Simulation summary

| Compound | Symmetry | Functional | Result |
|---|---|---|---|
| β-LaSc3(BO3)4 | R32 | GW (G0W0@r2SCAN) | calculated smallest direct gap 7.55 eV; calculated band gap in the presence of spin-orbit coupling 7.44 eV; calculated min. direct gap (incl. SOC) 7.49 eV |
| AuSnSe2 | R-3m, No. 166 | r2SCAN meta-GGA | zz component of the Au electric-field-gradient tensor in its principal axis system 2.16 ×10²¹ V/m²; Au-site field-gradient asymmetry parameter 0.00; absolute value of the nuclear quadrupole coupling constant of gold 28.6 MHz; highest ν_NQR(Au) 14.3 MHz |